DFT results

r2SCAN ΔSCF on r2SCAN+rVV10 geometries predicts that a Mo atom (bonded to 2 O and 2 Cl, and to 2 F of the surface) of intact adsorbed MoO2Cl2 on AlN(10-10), with one F on each top Al and one H on each top N (coverage 1.08 × 10¹⁴ cm⁻²) (remark: not checked against measurements; less sure for a transition metal in a compound) has an EB(Mo 3d5/2) − EB(Mo 3d5/2, Mo bonded to 2 O and 2 Cl in MoO2Cl2 gas) of -1.07 eV, an initial-state effect on the Mo 3d5/2 XPS shift from Mo bound to 2 O and 2 Cl in the free MoO2Cl2 molecule of -0.09 eV and a Mo 3d5/2 final-state shift with respect to Mo bonded to 2 O and 2 Cl in the free MoO2Cl2 molecule of -0.98 eV.
PBEsol ΔSCF on r2SCAN+rVV10 geometries gives a Mo atom (in Cl3MoO; bonded to O and 3 Cl, and to Pt of the surface) of the adsorbed product of the step MoOCl4 → MoOCl3* + Cl* on clean Pt(111) (coverage 0.94 × 10¹⁴ cm⁻²) (remark: not checked against measurements; the program warned about the relaxation's electronic state; the product may have lower forms; about the mean of a spin-split line; less sure for a transition metal in a compound) a work-function-corrected Mo 3d5/2 binding-energy shift (φ of the adsorbate-free surface added) relative to Mo coordinated by O and 4 Cl in the free MoOCl4 molecule of -4.52 eV.